{"compound": "Ba3Li2Zn", "space_group": "P4/mmm, No. 123", "method": "PET-OMAD-S (machine-learned potential)", "remark": "without LO-TO splitting", "highest phonon wavenumber at q = 0 (without LO–TO splitting) [1/cm]": 254}